surface step SiBr* + H* → HBr* + Si* over Si-terminated MoSi₂(112) (tetragonal phase) by harmonic transition-state theory on optB88-vdW//rev-vdW-DF2 (remark: the same calculation in rev-vdW-DF2 missed its lab check on barriers) => log10 of the reverse rate constant in s⁻¹ at 300 °C, per site at unit coverages 11.4